Relaxed structures from a DFT study of interstitial H near the interface of SiO2 on Ge(001)

They can include metastable forms and reference structures, such as a clean host or a free molecule. Learned potentials proposed many of the starting structures, and made any amorphous part.

A periodic cell (Ge96H5O71Si30, charge -1), relaxed in r2SCAN:
202
Lattice="11.3532 0 0 0 11.3532 0 -0.0758 -0.4005 28.642" pbc="T T T"
O 0.023 5.674 0.382
O 5.635 11.244 0.421
Ge 9.741 10.133 0.475
Ge 7.06 6.895 0.77
Ge 10.311 4.347 0.876
Ge 6.716 1.113 1.12
Ge 2.038 1.842 1.134
Ge 3.658 3.707 1.099
Ge 4.532 10.041 1.088
Ge 1.11 6.834 1.183
Ge 11.115 8.638 2.142
Ge 8.479 5.457 2.17
Ge 0.078 2.725 2.322
Ge 5.735 8.341 2.31
Ge 8.496 11.273 2.305
Ge 5.472 2.737 2.409
Ge 2.709 5.502 2.448
Ge 2.868 11.277 2.409
Ge 9.863 7.029 3.6
Ge 9.899 1.346 3.702
Ge 7.048 4.125 3.681
Ge 4.236 6.957 3.707
Ge 1.331 9.808 3.662
Ge 7.124 9.812 3.744
Ge 4.231 1.27 3.913
Ge 1.336 4.128 3.898
Ge 8.485 2.752 5.13
Ge 5.661 5.557 5.131
Ge 11.234 5.619 5.142
Ge 2.789 8.411 5.09
Ge 8.496 8.366 5.142
Ge 11.316 11.25 5.113
Ge 5.677 11.18 5.211
Ge 2.781 2.7 5.262
Ge 1.367 6.999 6.543
Ge 9.912 9.81 6.547
Ge 1.338 1.284 6.609
Ge 7.092 1.299 6.568
Ge 4.241 4.148 6.586
Ge 9.851 4.192 6.577
Ge 7.052 6.981 6.565
Ge 4.188 9.792 6.576
Ge 5.651 2.71 7.99
Ge 11.282 2.751 7.967
Ge 2.789 5.568 7.968
Ge 8.448 5.582 8.011
Ge 5.618 8.378 7.97
Ge 11.318 8.41 7.994
Ge 2.772 11.22 7.995
Ge 8.492 11.223 7.975
Ge 4.207 1.285 9.398
Ge 9.89 1.319 9.377
Ge 1.371 4.14 9.397
Ge 7.052 4.14 9.419
Ge 4.207 6.975 9.398
Ge 9.881 6.991 9.424
Ge 1.361 9.829 9.434
Ge 7.034 9.804 9.375
Ge 5.621 -0.147 10.807
Ge 11.288 -0.068 10.818
Ge 2.782 2.698 10.818
Ge 8.473 2.7 10.807
Ge 5.612 5.547 10.817
Ge 11.311 5.556 10.824
Ge 2.803 8.405 10.807
Ge 8.44 8.421 10.826
Ge 7.056 1.261 12.205
Ge 4.213 4.106 12.226
Ge 9.903 4.092 12.228
Ge 1.387 7.006 12.209
Ge 7.01 6.985 12.238
Ge 9.829 9.903 12.214
Ge 1.358 1.304 12.282
Ge 4.198 9.811 12.261
Ge 11.3 8.511 13.525
Ge 5.65 2.649 13.608
Ge 2.803 5.548 13.602
Ge 8.451 5.52 13.571
Ge 2.753 -0.151 13.697
Ge 8.415 -0.097 13.729
Ge 11.291 2.7 13.735
Ge 5.578 8.38 13.703
Ge 9.918 7.002 14.825
Ge 7.071 4.069 14.995
Ge 4.19 1.287 15.062
Ge 1.341 4.232 15.077
Ge 4.136 6.966 15.121
Ge 1.344 9.777 15.138
Ge 6.98 9.786 15.142
Ge 9.846 1.296 15.204
Ge 0.372 6.196 16.215
Ge 3.046 3.029 16.315
Ge 5.484 5.31 16.329
Ge 8.7 8.477 16.291
Ge 2.231 7.864 16.376
Ge 5.534 -0.134 16.525
Ge 8.768 3.09 16.459
Ge 11.022 10.934 16.545
H 9.837 4.165 16.646
O 4.205 4.232 16.939
O 9.964 9.557 16.854
O 6.678 0.931 17.361
O 6.535 5.69 17.726
O 2.396 2.329 17.826
O 10.834 6.086 17.766
O 8.264 7.723 17.82
H 2.514 8.182 17.842
O 4.591 10.419 17.829
O 8.303 2.752 18.15
O 5.67 8.053 18.151
O 11.295 -0.013 18.265
Si 6.939 7.08 18.461
Si 7 1.912 18.607
O 1.247 4.531 18.703
O 5.753 2.872 18.936
Si 5.153 9.367 18.935
Si 2.136 3.256 19.119
Si 0.11 5.58 19.163
O 8.937 10.611 19.35
Si 10.54 10.716 19.562
O 3.484 3.848 19.749
O 6.403 9.977 19.734
O 0.776 6.839 19.933
O 11.02 9.209 19.894
O 7.238 1.1 19.976
O 4.027 8.895 19.976
Si 5.026 3.682 20.108
O 10.359 4.851 20.071
O 7.256 6.971 20.067
Si 7.612 10.906 20.217
O 1.437 2.432 20.321
O 5.577 5.168 20.293
O 10.854 0.296 20.847
Si 0.46 8.166 20.801
Si 6.831 5.772 21.086
O 9.553 2.561 21.185
O 8.018 4.686 21.195
Si 9.537 4.177 21.281
O 1.828 8.871 21.311
Si 3.369 8.389 21.356
O 3.344 6.76 21.46
O 5.169 3.004 21.574
O 7.841 10.654 21.785
Si 10.429 1.411 21.931
Si 1.558 2.905 21.875
O 1.611 4.553 21.853
O 11.03 7.682 22.141
Si 2.631 5.689 22.464
O 0.344 2.151 22.61
O 2.882 2.412 22.636
O 6.356 6.153 22.588
O 4.152 9.071 22.596
O 10.245 4.571 22.686
Si 4.235 3.265 22.876
O 9.618 0.68 23.127
O 3.821 4.815 23.138
Si 8.124 0.075 23.178
O 7.113 1.317 23.395
O 1.764 6.602 23.482
O 4.802 0.147 23.55
Si 0.339 7.386 23.601
Si 4.266 10.019 23.909
O 5.024 2.712 24.15
O 8.301 5.383 24.097
Si 6.974 6.273 24.094
Si 5.739 1.269 24.244
Si 9.87 5.102 24.163
O 7.296 7.841 24.216
O 0.549 8.809 24.322
O 7.86 10.373 24.363
O 10.69 6.462 24.454
O 2.801 10.2 24.542
O 5.369 9.417 24.936
Si 6.973 9.195 25.031
Si 1.579 9.516 25.338
O 10.154 4.047 25.356
O 6.133 5.702 25.377
O 6.03 0.996 25.817
O 8.276 2.337 26.089
H 8.484 6.815 26.157
O 0.784 10.615 26.226
O 2.22 8.367 26.28
Si 9.202 3.577 26.589
O 7.477 9.038 26.557
Si 6.832 2.026 26.786
O 5.971 3.424 26.826
Si 6.541 4.948 26.784
H 9.987 8.41 26.898
O 8.155 4.769 26.97
Si 8.593 7.942 27.067
Si 0.809 10.909 27.832
O 10.016 3.191 27.921
Si 2.439 8.391 27.88
O 1.727 0.867 28.091
O 6.015 5.797 28.066
O 3.949 8.824 28.235
O 7.156 1.484 28.252
H 3.945 3.645 28.303
O 2.056 6.949 28.461
O 1.462 9.552 28.498
O 10.764 -0.229 28.592
O 8.241 7.43 28.574

A periodic cell (Ge96H5O71Si30, charge +1), relaxed in r2SCAN:
202
Lattice="11.3532 0 0 0 11.3532 0 -0.0758 -0.4005 28.642" pbc="T T T"
O 5.644 11.232 0.326
O 11.288 5.73 0.351
Ge 9.787 10.076 0.734
Ge 6.944 6.849 0.809
Ge 10.286 4.369 0.897
Ge 6.691 1.122 1.035
Ge 3.622 3.676 1.019
Ge 4.498 10.074 1.007
Ge 1.977 1.832 1.087
Ge 1.133 6.782 1.137
Ge 8.45 5.452 2.18
Ge 11.188 8.557 2.184
Ge 0.066 2.741 2.315
Ge 5.447 2.732 2.341
Ge 5.683 8.406 2.291
Ge 8.419 11.307 2.309
Ge 2.707 5.454 2.412
Ge 2.853 11.296 2.36
Ge 9.82 7.024 3.609
Ge 9.904 1.344 3.678
Ge 7.002 4.108 3.662
Ge 4.213 6.936 3.669
Ge 1.338 9.851 3.653
Ge 7.107 9.797 3.752
Ge 4.221 1.275 3.871
Ge 1.332 4.121 3.893
Ge 8.453 2.729 5.1
Ge 5.635 5.55 5.115
Ge 11.229 5.617 5.126
Ge 2.767 8.397 5.06
Ge 11.302 11.254 5.113
Ge 2.779 2.693 5.247
Ge 8.48 8.366 5.155
Ge 5.659 11.194 5.19
Ge 9.835 4.176 6.54
Ge 1.353 6.997 6.535
Ge 4.173 9.785 6.541
Ge 9.902 9.812 6.545
Ge 1.336 1.284 6.598
Ge 7.074 1.295 6.564
Ge 4.225 4.144 6.578
Ge 7.031 6.966 6.554
Ge 11.272 2.749 7.949
Ge 5.639 2.711 7.984
Ge 2.776 5.564 7.958
Ge 8.436 5.561 7.989
Ge 5.599 8.374 7.95
Ge 11.309 8.408 7.986
Ge 2.765 11.21 7.977
Ge 8.479 11.221 7.969
Ge 4.198 1.277 9.383
Ge 9.881 1.317 9.364
Ge 1.36 4.136 9.385
Ge 7.044 4.134 9.414
Ge 4.197 6.971 9.385
Ge 9.871 6.976 9.403
Ge 1.357 9.822 9.424
Ge 7.019 9.799 9.361
Ge 5.611 -0.15 10.798
Ge 11.283 -0.071 10.802
Ge 2.776 2.692 10.803
Ge 8.467 2.695 10.798
Ge 5.607 5.548 10.809
Ge 11.303 5.55 10.812
Ge 2.799 8.398 10.797
Ge 8.428 8.406 10.804
Ge 7.047 1.259 12.196
Ge 4.211 4.099 12.214
Ge 9.899 4.085 12.218
Ge 1.386 6.994 12.197
Ge 7.006 6.982 12.237
Ge 9.822 9.889 12.188
Ge 1.355 1.298 12.267
Ge 4.195 9.802 12.251
Ge 11.298 8.501 13.505
Ge 5.651 2.651 13.608
Ge 2.803 5.537 13.594
Ge 8.451 5.512 13.563
Ge 2.751 -0.159 13.68
Ge 8.406 -0.111 13.707
Ge 11.294 2.696 13.72
Ge 5.577 8.383 13.706
Ge 9.922 6.995 14.809
Ge 4.186 1.276 15.045
Ge 7.082 4.068 15.002
Ge 1.342 4.222 15.072
Ge 4.139 6.955 15.113
Ge 1.343 9.765 15.117
Ge 9.845 1.279 15.168
Ge 6.976 9.797 15.151
Ge 0.374 6.187 16.207
Ge 3.048 3.012 16.307
Ge 5.491 5.306 16.339
Ge 8.699 8.466 16.27
Ge 8.79 3.069 16.444
Ge 2.232 7.858 16.361
Ge 5.529 -0.111 16.54
Ge 11.013 10.92 16.511
H 9.869 4.139 16.605
O 9.97 9.537 16.837
O 4.226 4.201 16.905
O 6.628 0.991 17.383
O 2.448 2.325 17.837
O 6.477 5.68 17.781
O 10.851 6.049 17.759
O 8.27 7.665 17.775
H 2.521 8.19 17.822
O 4.584 10.429 17.829
O 8.366 2.718 18.138
O 5.693 8.084 18.128
O 11.28 0.007 18.216
Si 6.937 7.084 18.454
Si 7.038 1.939 18.631
O 1.244 4.484 18.736
Si 5.159 9.379 18.93
O 5.869 2.976 19.003
Si 2.209 3.259 19.131
Si 0.136 5.572 19.164
O 8.944 10.577 19.341
Si 10.549 10.732 19.525
O 3.553 3.932 19.694
O 6.4 9.997 19.735
O 0.82 6.852 19.889
O 11.076 9.242 19.864
O 7.281 1.099 19.985
O 4.049 8.883 19.979
O 10.374 4.897 20.104
O 7.269 7.015 20.06
Si 5.067 3.74 20.153
Si 7.629 10.896 20.213
O 1.596 2.39 20.351
O 5.593 5.216 20.465
O 10.844 0.352 20.784
Si 0.495 8.176 20.76
Si 6.879 5.873 21.148
O 9.544 2.613 21.22
Si 9.563 4.227 21.317
O 8.056 4.783 21.293
O 1.852 8.868 21.319
Si 3.393 8.389 21.361
O 3.368 6.764 21.489
O 5.127 2.98 21.586
O 1.667 4.535 21.843
O 7.859 10.62 21.785
Si 10.438 1.435 21.901
Si 1.613 2.887 21.896
O 11.041 7.675 22.085
Si 2.657 5.682 22.474
O 0.357 2.16 22.584
O 4.176 9.069 22.609
O 10.295 4.604 22.723
O 6.481 6.391 22.651
O 2.885 2.418 22.761
Si 4.249 3.269 22.917
O 9.661 0.662 23.098
Si 8.177 0.045 23.163
O 3.858 4.83 23.17
O 7.169 1.286 23.398
O 1.742 6.568 23.482
Si 0.347 7.405 23.544
O 4.849 0.134 23.574
Si 4.33 9.999 23.922
Si 5.79 1.267 24.228
O 5.094 2.719 24.164
Si 9.902 5.159 24.175
O 8.309 5.332 24.171
Si 7.039 6.303 24.171
O 0.605 8.843 24.224
O 10.65 6.564 24.441
O 7.957 10.345 24.378
O 7.513 7.774 24.619
O 2.891 10.18 24.618
O 5.469 9.378 24.916
Si 7.065 9.234 25.132
Si 1.605 9.493 25.295
O 10.229 4.168 25.425
O 6.094 5.689 25.374
O 6.099 0.997 25.808
O 8.28 2.482 26.045
O 2.17 8.308 26.247
O 0.762 10.557 26.191
Si 9.214 3.687 26.581
H 9.808 8.205 26.56
O 7.486 9.282 26.725
Si 6.884 2.037 26.761
Si 6.483 4.958 26.774
O 6.008 3.422 26.886
O 8.152 4.943 26.944
Si 8.734 8.598 27.497
H 8.428 6.287 27.64
Si 2.422 8.352 27.834
Si 0.748 10.825 27.79
O 9.92 3.244 27.948
O 1.576 0.831 28.075
O 5.943 5.773 28.081
O 7.26 1.45 28.201
H 3.886 3.634 28.224
O 8.252 7.124 28.197
O 3.929 8.819 28.175
O 2.078 6.907 28.432
O 1.431 9.495 28.478
O 10.654 10.947 28.505

A periodic cell (Ge96H5O71Si30, charge -1), relaxed in r2SCAN:
202
Lattice="11.3532 0 0 0 11.3532 0 -0.0758 -0.4005 28.642" pbc="T T T"
O 10.789 0.001 0.008
O 0.005 5.637 0.404
O 5.588 11.231 0.418
Ge 7.288 7.349 0.534
Ge 9.753 9.992 0.681
Ge 10.208 4.389 0.933
Ge 6.666 1.104 1.1
Ge 3.63 3.671 1.097
Ge 4.531 9.997 1.133
Ge 1.974 1.831 1.16
Ge 1.129 6.761 1.178
Ge 8.35 5.619 2.072
Ge 11.147 8.525 2.206
Ge 0.012 2.733 2.324
Ge 5.744 8.259 2.298
Ge 8.403 11.227 2.304
Ge 5.456 2.733 2.416
Ge 2.851 11.27 2.407
Ge 2.707 5.458 2.473
Ge 7.046 4.169 3.627
Ge 9.795 6.977 3.621
Ge 9.871 1.301 3.674
Ge 4.199 6.96 3.713
Ge 1.306 9.832 3.671
Ge 7.042 9.761 3.759
Ge 4.207 1.266 3.916
Ge 1.297 4.106 3.905
Ge 8.426 2.72 5.079
Ge 5.626 5.539 5.116
Ge 11.207 5.607 5.149
Ge 2.725 8.379 5.09
Ge 11.27 11.233 5.128
Ge 8.461 8.358 5.151
Ge 5.651 11.18 5.218
Ge 2.754 2.69 5.266
Ge 9.812 4.15 6.541
Ge 1.31 1.269 6.607
Ge 7.06 1.295 6.574
Ge 4.214 4.141 6.586
Ge 1.322 6.986 6.565
Ge 7.016 6.957 6.558
Ge 4.147 9.773 6.553
Ge 9.871 9.792 6.559
Ge 5.616 2.701 7.994
Ge 11.249 2.736 7.959
Ge 8.415 5.546 7.992
Ge 2.76 5.555 7.97
Ge 5.58 8.362 7.957
Ge 11.275 8.396 8.007
Ge 2.744 11.199 7.989
Ge 8.458 11.212 7.978
Ge 4.177 1.268 9.395
Ge 9.861 1.306 9.375
Ge 1.34 4.125 9.392
Ge 7.021 4.124 9.42
Ge 4.179 6.962 9.396
Ge 9.843 6.962 9.417
Ge 1.332 9.812 9.433
Ge 6.997 9.789 9.368
Ge 11.265 -0.079 10.814
Ge 2.752 2.682 10.812
Ge 8.447 2.687 10.807
Ge 5.588 5.538 10.818
Ge 11.281 5.539 10.821
Ge 2.778 8.391 10.805
Ge 8.401 8.395 10.815
Ge 5.59 11.191 10.806
Ge 7.03 1.246 12.202
Ge 4.188 4.091 12.219
Ge 9.877 4.078 12.229
Ge 1.365 6.987 12.203
Ge 6.983 6.973 12.246
Ge 9.803 9.88 12.195
Ge 1.334 1.29 12.282
Ge 4.17 9.797 12.261
Ge 11.281 8.496 13.514
Ge 5.628 2.639 13.607
Ge 2.781 5.53 13.601
Ge 8.428 5.508 13.575
Ge 2.729 -0.164 13.698
Ge 8.394 -0.117 13.718
Ge 11.271 2.688 13.732
Ge 5.551 8.37 13.706
Ge 9.908 6.989 14.819
Ge 7.053 4.056 15
Ge 4.173 1.272 15.059
Ge 1.322 4.214 15.079
Ge 4.115 6.951 15.119
Ge 1.32 9.76 15.136
Ge 6.961 9.776 15.139
Ge 9.828 1.277 15.191
Ge 0.358 6.18 16.215
Ge 3.029 3.009 16.316
Ge 5.464 5.296 16.333
Ge 8.686 8.466 16.274
Ge 2.213 7.85 16.373
Ge 5.531 -0.13 16.527
Ge 8.76 3.07 16.45
Ge 10.998 10.921 16.543
H 9.831 4.147 16.62
O 4.189 4.212 16.933
O 9.925 9.561 16.868
O 6.666 0.943 17.364
O 6.489 5.672 17.749
O 2.407 2.316 17.842
O 10.833 6.064 17.772
O 8.259 7.673 17.786
H 2.503 8.173 17.837
O 4.6 10.425 17.837
O 8.327 2.73 18.15
O 5.681 8.061 18.147
O 11.278 -0.011 18.258
Si 6.933 7.065 18.452
Si 7.013 1.912 18.614
O 1.264 4.523 18.709
O 5.792 2.903 18.949
Si 5.167 9.371 18.937
Si 2.162 3.256 19.129
Si 0.122 5.567 19.166
O 8.945 10.6 19.393
Si 10.551 10.713 19.569
O 3.513 3.862 19.743
O 6.415 9.972 19.745
O 0.788 6.831 19.929
O 11.047 9.207 19.88
O 7.24 1.095 19.982
O 4.042 8.904 19.978
Si 5.048 3.687 20.128
O 10.375 4.832 20.077
O 7.274 6.966 20.052
Si 7.614 10.904 20.244
O 1.474 2.432 20.338
O 5.59 5.169 20.366
Si 0.483 8.165 20.793
O 10.88 0.289 20.853
Si 6.866 5.793 21.105
O 9.555 2.542 21.188
O 8.04 4.692 21.216
Si 9.553 4.159 21.285
O 1.849 8.871 21.306
O 3.378 6.766 21.447
Si 3.391 8.396 21.358
O 5.169 2.967 21.576
O 7.816 10.659 21.82
Si 10.442 1.399 21.937
Si 1.574 2.908 21.891
O 1.638 4.558 21.863
O 11.059 7.691 22.137
Si 2.67 5.695 22.454
O 0.354 2.147 22.613
O 6.441 6.25 22.603
O 4.168 9.085 22.601
O 2.888 2.417 22.674
O 10.276 4.531 22.686
Si 4.252 3.26 22.883
O 9.632 0.661 23.131
O 3.866 4.822 23.117
Si 8.132 0.071 23.211
O 7.139 1.324 23.446
O 1.818 6.623 23.469
O 4.843 0.131 23.62
Si 0.383 7.39 23.589
Si 4.303 9.994 23.939
O 8.351 5.361 24.108
Si 7.052 6.288 24.114
O 5.04 2.722 24.162
Si 9.924 5.088 24.157
Si 5.759 1.284 24.286
O 0.588 8.806 24.323
O 10.753 6.437 24.417
O 7.463 7.822 24.355
O 7.87 10.378 24.411
O 2.848 10.172 24.594
O 5.412 9.343 24.933
Si 7.017 9.18 25.094
O 10.215 4.054 25.373
O 6.162 5.724 25.359
Si 1.61 9.485 25.366
O 6.031 1.07 25.87
O 8.265 2.439 26.103
O 2.235 8.322 26.299
H 9.852 9.68 26.347
O 0.811 10.572 26.265
Si 9.223 3.652 26.595
O 7.457 9.063 26.655
Si 6.843 2.103 26.826
Si 6.581 5.063 26.808
O 6.039 3.529 26.923
O 8.233 4.942 26.899
O 9.598 7.318 26.882
H 9.133 6.492 27.088
Si 9.001 8.791 27.157
Si 2.446 8.336 27.9
Si 0.773 10.821 27.878
O 9.947 3.235 27.962
O 1.62 0.821 28.138
O 6.109 5.958 28.051
O 7.17 1.487 28.262
H 3.909 3.634 28.305
O 3.941 8.793 28.271
O 2.067 6.885 28.463
O 1.446 9.472 28.531

A periodic cell (Ge96H5O71Si30, net moment 1 μB), relaxed in r2SCAN:
202
Lattice="11.3532 0 0 0 11.3532 0 -0.0758 -0.4005 28.642" pbc="T T T"
O 11.251 5.843 0.405
O 5.668 11.22 0.403
Ge 9.828 10.109 0.649
Ge 6.933 6.838 0.812
Ge 9.617 3.616 0.925
Ge 6.72 1.125 1.074
Ge 1.992 1.832 1.122
Ge 3.642 3.674 1.066
Ge 4.524 10.044 1.054
Ge 1.177 6.849 1.152
Ge 8.43 5.432 2.161
Ge 11.179 8.589 2.178
Ge 0.029 2.687 2.317
Ge 5.648 8.313 2.321
Ge 8.454 11.269 2.3
Ge 5.468 2.732 2.385
Ge 2.697 5.46 2.43
Ge 2.864 11.282 2.383
Ge 9.826 7.005 3.578
Ge 9.919 1.28 3.722
Ge 7.009 4.128 3.692
Ge 4.182 6.925 3.725
Ge 1.337 9.839 3.675
Ge 7.089 9.763 3.721
Ge 4.226 1.265 3.889
Ge 1.291 4.117 3.87
Ge 8.45 2.706 5.101
Ge 5.619 5.534 5.149
Ge 11.212 5.615 5.124
Ge 8.475 8.348 5.132
Ge 2.744 8.381 5.094
Ge 2.758 2.69 5.231
Ge 5.669 11.171 5.189
Ge 11.3 11.212 5.159
Ge 9.828 4.16 6.538
Ge 4.173 9.775 6.546
Ge 1.336 1.275 6.604
Ge 7.072 1.279 6.568
Ge 4.204 4.124 6.589
Ge 1.332 6.98 6.554
Ge 7.031 6.961 6.556
Ge 9.885 9.773 6.563
Ge 5.63 2.693 7.985
Ge 11.27 2.743 7.95
Ge 2.766 5.552 7.968
Ge 8.432 5.55 7.989
Ge 5.6 8.368 7.955
Ge 11.293 8.384 8.007
Ge 2.769 11.205 7.981
Ge 8.474 11.208 7.974
Ge 4.197 1.266 9.393
Ge 9.878 1.31 9.362
Ge 1.353 4.126 9.393
Ge 7.036 4.124 9.409
Ge 4.194 6.963 9.385
Ge 9.861 6.957 9.419
Ge 1.352 9.814 9.421
Ge 7.016 9.792 9.368
Ge 11.282 -0.075 10.799
Ge 2.773 2.685 10.806
Ge 8.464 2.69 10.795
Ge 5.605 5.542 10.807
Ge 11.298 5.538 10.823
Ge 2.798 8.394 10.795
Ge 8.422 8.398 10.811
Ge 5.611 11.196 10.805
Ge 7.047 1.256 12.197
Ge 4.21 4.096 12.213
Ge 9.893 4.077 12.223
Ge 1.384 6.991 12.195
Ge 7.001 6.977 12.239
Ge 9.821 9.886 12.186
Ge 1.352 1.292 12.267
Ge 4.193 9.797 12.254
Ge 11.299 8.502 13.5
Ge 5.651 2.651 13.607
Ge 2.804 5.537 13.591
Ge 8.447 5.51 13.565
Ge 2.75 -0.161 13.679
Ge 8.408 -0.112 13.707
Ge 11.292 2.689 13.72
Ge 5.576 8.381 13.708
Ge 9.922 6.996 14.802
Ge 4.185 1.278 15.041
Ge 7.081 4.067 15.004
Ge 1.341 4.221 15.065
Ge 4.139 6.954 15.111
Ge 1.344 9.764 15.114
Ge 9.846 1.276 15.17
Ge 6.979 9.795 15.15
Ge 0.378 6.191 16.194
Ge 3.046 3.015 16.3
Ge 5.489 5.308 16.337
Ge 8.704 8.467 16.27
Ge 8.794 3.07 16.44
Ge 2.234 7.858 16.356
Ge 5.535 -0.104 16.532
Ge 11.018 10.919 16.51
H 9.873 4.14 16.599
O 9.971 9.539 16.846
O 4.222 4.204 16.905
O 6.634 1.003 17.372
O 10.854 6.072 17.747
O 2.436 2.336 17.832
O 6.472 5.689 17.78
O 8.273 7.665 17.775
H 2.518 8.185 17.82
O 4.592 10.446 17.83
O 8.371 2.725 18.137
O 5.699 8.098 18.117
O 11.296 0.008 18.215
Si 6.935 7.092 18.452
Si 7.038 1.95 18.622
O 1.257 4.517 18.722
Si 5.17 9.392 18.925
O 5.869 2.99 18.986
Si 2.203 3.278 19.121
Si 0.136 5.593 19.151
O 8.951 10.611 19.33
Si 10.555 10.751 19.525
O 3.552 3.932 19.689
O 6.414 10.003 19.728
O 0.81 6.87 19.888
O 11.067 9.259 19.878
O 7.269 1.113 19.978
O 4.059 8.896 19.971
Si 5.069 3.749 20.142
O 10.369 4.902 20.07
O 7.258 7.03 20.059
Si 7.635 10.915 20.208
O 1.574 2.421 20.339
O 5.587 5.228 20.45
O 10.854 0.376 20.779
Si 0.498 8.195 20.765
Si 6.87 5.883 21.146
O 9.545 2.63 21.208
Si 9.56 4.245 21.294
O 8.051 4.792 21.263
O 1.862 8.888 21.303
Si 3.402 8.405 21.354
O 3.373 6.779 21.473
O 5.137 2.989 21.573
O 1.67 4.561 21.835
O 7.874 10.643 21.776
Si 10.442 1.459 21.896
Si 1.61 2.915 21.886
O 11.058 7.699 22.096
Si 2.668 5.701 22.467
O 0.358 2.189 22.579
O 6.468 6.384 22.645
O 4.187 9.082 22.599
O 2.888 2.435 22.734
O 10.305 4.643 22.682
Si 4.256 3.279 22.902
O 9.669 0.685 23.091
Si 8.184 0.069 23.159
O 3.867 4.84 23.152
O 7.175 1.313 23.379
O 1.767 6.592 23.479
O 4.865 0.146 23.552
Si 0.366 7.422 23.555
Si 4.351 10.012 23.914
Si 9.91 5.173 24.148
O 8.322 5.358 24.124
Si 5.801 1.279 24.22
O 5.09 2.724 24.15
Si 7.048 6.322 24.167
O 0.623 8.856 24.241
O 10.679 6.562 24.437
O 7.963 10.373 24.366
O 7.524 7.808 24.551
O 2.907 10.197 24.601
O 5.486 9.394 24.903
Si 7.087 9.248 25.126
Si 1.632 9.512 25.303
O 10.234 4.142 25.356
O 6.126 5.717 25.379
O 6.112 1.004 25.792
O 8.329 2.43 26.081
O 2.211 8.327 26.246
O 0.805 10.586 26.199
Si 9.228 3.7 26.545
H 9.628 7.904 26.649
O 7.502 9.29 26.7
Si 6.895 2.044 26.756
O 6.029 3.429 26.841
Si 6.542 4.972 26.781
O 8.177 4.905 26.913
Si 8.637 8.504 27.569
Si 2.471 8.379 27.834
Si 0.81 10.86 27.801
O 10.103 3.35 27.86
O 1.674 0.843 28.084
O 5.943 5.741 28.082
O 7.23 1.443 28.203
O 3.968 8.865 28.172
H 3.913 3.615 28.266
H 0.113 4.92 28.288
O 2.146 6.931 28.441
O 10.739 -0.322 28.545
O 1.461 9.506 28.472
O 8.025 7.432 28.587
